DFT results

We ran HSE06@PBE on Cd2ZnSeTe2 (Imm2) and found that its calculated energy band gap is 1.48 eV.